First-principles data

formula	theory	remark	common logarithm of the pseudo-unimolecular rate constant in s⁻¹ at 200 °C with the co-reactant at 100 Pa	common logarithm of the pseudo-unimolecular rate constant in s⁻¹ at 300 °C with the co-reactant at 100 Pa	common logarithm of the pseudo-unimolecular rate constant in s⁻¹ at 400 °C with the co-reactant at 100 Pa
gas-phase reaction WO2Br2 + H2 → WO2HBr + HBr	transition-state theory on ωB97M(2)//PBE0-D3(BJ)	not checked against measurements	-12.5	-9.6	-7.5
gas-phase reaction InI3 + HF → InFI2 + HI	transition-state theory on PBE0-D3(BJ)//ωB97M-V	not checked against measurements; the saddle lies below the separated products; the barrier from the reactants' complex may be much higher	-2.3	-1.0	-0.4
the gas-phase reaction SiHCl3 + HF → SiHFCl2 + HCl	transition-state theory on CCSD(T)//PBE0-D3(BJ)	not checked against measurements; the barrier from the reactants' complex may be much higher	-10.2	-7.9	-6.2
the gas-phase reaction VOCl3 + NH3 → VOCl2(NH2) + HCl	transition-state theory on ωB97M(2)//PBE0-D3(BJ)	not checked against measurements; the barrier from the reactants' complex may be much higher	-6.4	-4.8	-3.6